Simulation summary

According to HSE, trigonal B4N2PAs (P3m1, no. 156) ([11-20]–[0001] shear strain: +2.25%) has a strain energy of 2.303 meV/atom and a shearing stress of 3.586 GPa.

According to GGA-PBEsol, tetragonal Ag2CdI4 (I-42m, no. 121) (biaxially strained by +2.4% in the (100) plane) has a strain energy of 1.917 meV/atom and a mean in-plane stress (negative in compression) of 0.340 GPa.

According to PBEsol+D3(BJ), beta-Lu2Si2O7 (+3% biaxial strain parallel to (100), zero out-of-plane strain) has a strain energy of 20.96 meV/atom and a mean in-plane stress (negative in compression) of 8.641 GPa.

At the GGA-PBEsol level, trigonal InGa5Sb6 (P3m1, no. 156) (biaxially strained by -1% in the (10-10) plane) shows a strain energy of 1.964 meV/atom and a mean in-plane stress (negative in compression) of -1.076 GPa.

At the MACE-MPA-0 (machine-learned potential) level, trigonal CoAuCu (P3m1, no. 156) (biaxially strained by +1% in the (11-20) plane) shows a strain energy of 1.883 meV/atom and a mean in-plane stress (negative in compression) of 2.138 GPa.

At the PET-OMAD-S (machine-learned potential) level, Cd5ZnSeS3Te2 (Cm) (-2% biaxial strain in the (010) plane) shows a strain energy of 4.958 meV/atom and a mean in-plane stress (negative in compression) of -1.417 GPa.

According to GFN1-xTB (tight binding), B2NP (R3m) (-0.75% biaxial strain in the (0001) plane) has a strain energy of 1.555 meV/atom and a mean in-plane stress (negative in compression) of -3.800 GPa.

At the PET-OMAD-S (machine-learned potential) level, chalcopyrite AgInSe2 (under uniaxial strain of -3% in the [110] direction) shows a strain energy of 3.131 meV/atom and a uniaxial tensile stress (negative in compression) of -1.178 GPa.

According to rVV10, tetragonal Bi2OS2 (P4/nmm, no. 129) (+3% biaxial strain parallel to (001), zero out-of-plane strain) has a strain energy of 23.19 meV/atom and a mean in-plane stress (negative in compression) of 5.053 GPa.

According to optPBE-vdW, CuAu-ordered Ga0.5Al0.5As (biaxially strained by -2.25% in the (100) plane) has a strain energy of 10.81 meV/atom and a mean in-plane stress (negative in compression) of -3.240 GPa.

At the r²SCAN level, orthorhombic ordered In0.25Ga0.25Al0.5N (Amm2, no. 38) (biaxially strained by -1% in the (001) plane) shows a strain energy of 1.949 meV/atom and a mean in-plane stress (negative in compression) of -2.533 GPa.

According to r²SCAN, hexagonal-diamond Ge ([0001]–[11-20] shear strain: +1.5%) has a strain energy of 0.716 meV/atom and a shearing stress of 0.670 GPa.

At the LDA level, rhombohedral BaBiO3 (R-3, no. 148) (+2.25% biaxial strain parallel to (11-20), zero out-of-plane strain) (remark: doubtful: the cells may differ in a second way, such as a distortion that only some of them made, so their differences needn't come from the stated change) shows a strain energy of 8.815 meV/atom.

According to GFN1-xTB (tight binding), trigonal GeSi10C (P3m1, no. 156) (biaxially strained by -0.75% in the (11-20) plane) has a strain energy of 0.507 meV/atom and a mean in-plane stress (negative in compression) of -0.953 GPa.

According to CHGNet 0.3.0 (machine-learned potential), L21 MnCo2Al (biaxially strained by +2.4% in the (111) plane) has a strain energy of 11.25 meV/atom and a mean in-plane stress (negative in compression) of 6.441 GPa.

According to PET-OMat-S (machine-learned potential), cubic YCo4Ga (F-43m, no. 216) (under uniaxial strain of -2% in the [001] direction) has a strain energy of 0.865 meV/atom and a uniaxial tensile stress (negative in compression) of -1.032 GPa.

According to r²SCAN, 4H-SiC (-1.5% biaxial strain parallel to (11-20), zero out-of-plane strain) has a strain energy of 9.076 meV/atom and a mean in-plane stress (negative in compression) of -9.545 GPa.

At the WC level, rhombohedral Cu3VS3Se (R3m, no. 160) (under uniaxial strain of +0.75% in the [11-20] direction) shows a strain energy of 0.179 meV/atom and a uniaxial tensile stress (negative in compression) of 0.389 GPa.

At the GGA-PBEsol level, trigonal ordered AlP0.5As0.375Sb0.125 (P3m1, no. 156) (under uniaxial strain of -1.5% in the [11-20] direction) shows a strain energy of 1.757 meV/atom and a uniaxial tensile stress (negative in compression) of -1.692 GPa.

According to r²SCAN, BaZrF6 (Cmme) (+3% biaxial strain in the (001) plane) has a strain energy of 10.93 meV/atom and a mean in-plane stress (negative in compression) of 3.892 GPa.

According to r²SCAN, orthorhombic Sc2GaN3 (Immm, no. 71) (biaxially strained by +1.2% in the (001) plane) has a strain energy of 4.452 meV/atom and a mean in-plane stress (negative in compression) of 5.640 GPa.

At the SCAN+rVV10 level, SiSn (Imm2) (-3% uniaxial strain along [001]) shows a strain energy of 5.993 meV/atom and a uniaxial tensile stress (negative in compression) of -2.369 GPa.

According to PET-OMAD-S (machine-learned potential), Be2ZnHgS4 (P-42m) (-1% biaxial strain in the (001) plane) has a strain energy of 1.101 meV/atom and a mean in-plane stress (negative in compression) of -1.025 GPa.

At the PET-OMat-S (machine-learned potential) level, orthorhombic Cs2P2SO5 (Imm2, no. 44) (biaxially strained by +1% in the (001) plane) shows a strain energy of 0.476 meV/atom and a mean in-plane stress (negative in compression) of 0.278 GPa.